Computed values

formula	space group	method	remark	mixing energy relative to ScB$_2$ and AlB$_2$ in the P6/mmm structure [meV atom⁻¹]
AlScB$_4$	Pmmm	HSE06	doubtful: it includes the strain energy of another functional's geometry	-6.424